DFT results

Within rev-vdW-DF2, the band of the bend of NH bonded to three Ti (9 modes per cell) at the reacting site after the step N-H* + MoO2Cl2 → N-MoO2Cl* + HCl on TiN(111) with a full layer of NH in place of the next N layer (supercell cross-section 0.9 nm²) (remark: such values missed their lab check in r2SCAN+rVV10; an idealized termination; the product may have lower forms) is found to have a harmonic wavenumber (intensity-weighted mean) of 667 cm-1.
A C atom (in C8H21N2Si; bonded to N and 3 C; one of 2 alike) of reacted SiH2(NHtBu)2 (split into C8H21N2Si (on Cu and O) and OH (with O from the slab, with no bond to the surface)) on bare Cu2O (111) substrate (surface concentration Γ = 0.81 nm⁻²) was studied in PBEsol ΔSCF on r2SCAN+rVV10 geometries (remark: its lab check passed, but had no case like this; another termination may be more stable; the surface is metastable, as it has a lower form; includes a rearrangement of the slab; other products may be lower), where its core-level C 1s binding energy (from the vacuum level of the adsorbate-free surface, calibrated to one measured line) equals 291.61 eV.
the reaction Ir(MeCp)(chd)* → Ir(MeCp)* + chd* on Ir(211) precovered with 1.6 (MeCp) per nm² (1.82 nm² cell, chd: 1,3-cyclohexadiene) was studied in rev-vdW-DF2 (remark: this method missed its lab check on clean surfaces' barriers; an adsorbate's ring lies on the surface, and has nearly left its metal), where its activation barrier from the adsorbed reactant equals 1.28 eV.
the reactant complex of the gas-phase protolysis ZnCl2 + (CH3)2NNH2 → Zn(CH3N(CH3)NH)Cl + HCl (S = 0) was studied in ωB97X-D3(BJ), where its H-Cl distance (bond that the reaction forms) equals 2.58 Å and its H-Cl Mayer bond order (bond that the reaction forms) equals 0.05.
Within DD-r2SCAN + one-dimensional multiphonon theory with HSE06 coupling, a vacant O site in alpha-tin monoxide (#129) (spin state with total moment 1 μB for defect charge +1 and 0 μB for defect charge 0) (remark: one charge is never the lowest (negative U); such values missed their lab check badly, and real capture can be far faster) is found to have a direct multiphonon capture cross-section at 300 K (hole capture at charge 0) of 5.9e-16 cm².
Within DFT-PBEsol, Au diffusion along the Σ5 (310)[001] symmetric tilt grain boundary in fcc Rh (remark: the same calculation in r2SCAN missed its lab check; may depend on the cell's width) is found to have an activation energy including any defect formation (along [001]) of 2.01 eV, an activation energy including any defect formation (along [1-30]) of 2.22 eV, an activation energy in the easiest direction minus the bulk's of -1.80 eV and an activation energy in the easiest direction minus the bulk's, plus the segregation energy of -2.44 eV.
the Au(111) surface carrying 3.4 adsorbed fluorine atoms per nm², with no termination before adsorption (0.87 nm^2 surface supercell) was studied in r2SCAN+rVV10 (remark: this method missed its lab check on level shifts), where its work function equals 6.21 eV and its change in work function from the unmodified surface equals 0.94 eV.
A Ga atom (bonded to 5 O; to 4 O without the defect; 2.29 Å from the defect) at interstitial H (charge +1; as a hydroxyl; nearest metals Ga at 2.3 Å, In at 2.7 Å, In at 2.7 Å, In at 2.9 Å and In at 2.9 Å) in In-Ga-Zn oxide (amorphous, 3:1:2 metal atomic ratio) was studied in DFT-r2SCAN (remark: not checked against measurements; a learned potential made the glass; includes a lasting rearrangement of the glass; without the cell's charged background, about 0.2 eV higher per unit of positive charge; with the core hole its sign may differ), where its initial-state Ga 1s binding-energy shift (relative to its element's mean in the defect-free film) equals -0.14 eV and its initial-state Ga 1s binding-energy shift (relative to the same atom without the defect) equals 0.01 eV.
An interstitial As atom in β-gallium oxide (#12) (q = +5, defect density 1×10²⁰ cm⁻³, without phonon-carrier scattering) was studied in PBEsol (partly with r2SCAN force constants) + T-matrix and Boltzmann transport (remark: the same calculation in r2SCAN missed its lab check on dopants that give free carriers; the defect's scattering is probably a little low), where its mean phonon-defect scattering rate from the force-constant change alone (1.5 THz) equals 30 ns⁻¹, its mean phonon-defect scattering rate from the force-constant change alone (2 THz) equals 230 ns⁻¹, its mean phonon-defect scattering rate from the force-constant change alone (3 THz) equals 210 ns⁻¹, its mean phonon-defect scattering rate from the force-constant change alone (4 THz) equals 260 ns⁻¹ and its mean phonon-defect scattering rate from the force-constant change alone (6 THz) equals 330 ns⁻¹.
Within r2SCAN+rVV10, a lone Bi adatom at a step of Nb(110) whose edge runs along a close-packed row (remark: this method missed its lab check on barriers; the program warned about an electronic state; the slab's magnetism may be an artefact) is found to have a hopping barrier on the upper terrace of 0.254 eV, a barrier for descending the step by a hop, from its upper edge of 0.967 eV, a Ehrlich-Schwoebel barrier by a hop (descent saddle less terrace saddle) of 0.769 eV, a barrier for descending the step by exchange, from its upper edge of 0.691 eV and a Ehrlich-Schwoebel barrier by exchange (descent saddle less terrace saddle) of 0.492 eV.
The recoil ejection of HfF from the surface of fluorinated monoclinic HfO2(-111) surface with 18.3 F atoms per nm² (kick 25° from the outward normal at a random open azimuth to the group HfF as a whole, which has 3 Hf-O and 4 Hf-F bonds to the surface and whose Hf lies 1.78 Å below the highest atom, 1.31 nm² cell at 0 K, one trajectory after a recoil of 13.0 eV, the departing fragment being the kicked atoms with any ligands that hung on them, less any that have broken away) was studied in r2SCAN molecular dynamics (remark: may be off, as the trajectory didn't conserve energy well), where its kinetic energy of the departing fragment along the normal (at 18.22 fs) equals 9.28 eV, its kinetic energy of the departing fragment along the normal (at 35.48 fs) equals 7.49 eV, its kinetic energy of the departing fragment along the normal (at 53.48 fs) equals 6.08 eV, its kinetic energy of the departing fragment along the normal (at 74.48 fs) equals 4.59 eV, its kinetic energy of the departing fragment along the normal (at 101.36 fs) equals 2.48 eV and its kinetic energy of the departing fragment along the normal (at 140.9 fs) equals 1.55 eV.
interstitial H near the Si(001)/Si2N2O interface (2.7 Å into the Si from interface 1, bonded to 1 N at charge +1, bonded to 1 Si at charge -1, Fermi level at the VBM of Si, against H2 molecules) was studied in DFT-HSE06 (remark: one site in one model; not checked against measurements), where its formation energy (charge 0) equals 1.46 eV and its formation energy (charge -1) equals 2.12 eV.